AlSi2S (#164); HSE06 hybrid DFT; net moment 0.00 μB per atom
magnesium zinc oxide (Mg4ZnO5) (#87); HSE06 hybrid DFT; net moment 0.00 μB per atom
copper nickel vanadium oxide (CuNiVO4) (#63); r2SCAN+U; net moment 0.00 μB per atom
Ta3NbNi12 intermetallic (#123); r2SCAN meta-GGA; net moment 0.00 μB per atom
yttrium gallium sulfide (Y5GaS4) (#63); DFT (PBEsol); net moment 0.00 μB per atom
palladium monosilicide (PdSi) (#139); r2SCAN meta-GGA; net moment 0.00 μB per atom
Th2CuAu3 intermetallic (#191); r2SCAN meta-GGA; net moment 0.00 μB per atom
PdSi2 (Fm-3m); r2SCAN meta-GGA; net moment 0.00 μB per atom
SnMgK2Se2S2 (#113); DFT (PBEsol); net moment 0.00 μB per atom
La2MgO2 (I4/mmm); r2SCAN meta-GGA; net moment 0.00 μB per atom
SrBiGeOHSe3 (#12); r2SCAN+rVV10; net moment 0.00 μB per atom
scandium carbodiimide (Sc2(CN2)3) (#167); r2SCAN meta-GGA; net moment 0.00 μB per atom
Hf2Cr2C3 (C2/m); r2SCAN meta-GGA; net moment 0.00 μB per atom
IrPd3Al2Bi (P4/nmm); DFT (PBEsol); net moment 0.00 μB per atom
lithium holmium iridium boride (Li7Ho2Ir4B6) (#127); DFT (PBEsol) (remark: 4f moments left out); net moment 0.00 μB per atom
Ru7Ta2Ti2CsSb6 (#119); optB86b-vdW; net moment 0.00 μB per atom
Heusler Zn2AuAg; r2SCAN meta-GGA; net moment 0.00 μB per atom
lithium lanthanum aluminum telluride (Li2LaAlTe4) (#121); r2SCAN+rVV10; net moment 0.00 μB per atom
tungsten ditelluride (WTe2) (#160); r2SCAN+D4; net moment 0.00 μB per atom
Ba5Zr4O12 (I4/mmm); r2SCAN meta-GGA; net moment 0.00 μB per atom
potassium nickel oxide (KNiO) (#69); r2SCAN meta-GGA (remark: the magnetic order is undecided); net moment 0.33 μB per atom
YK4Sb3Te8 (#166); r2SCAN+rVV10; net moment 0.00 μB per atom
actinium scandium oxide (Ac4Sc3O10) (#14); r2SCAN meta-GGA (remark: the magnetic order is undecided); net moment 0.06 μB per atom
Lu2Ge2O7 (Pnma); r2SCAN meta-GGA; net moment 0.00 μB per atom